Calculated properties

1. amorphous gallium-zinc oxide (1:5 Ga:Zn), Zn atom (bonded to 4 O; to 5 O without the defect; 3.85 Å from the defect) at interstitial H (charge +1; as a hydroxyl; nearest metals Zn at 2.4 Å, Zn at 2.5 Å, Zn at 2.5 Å, Zn at 2.6 Å and Zn at 2.8 Å): LAK on r²SCAN geometries (remark: such values missed their lab check; a learned potential made the glass; includes a lasting rearrangement of the glass) zinc-67 quadrupolar coupling C_Q -15.2 MHz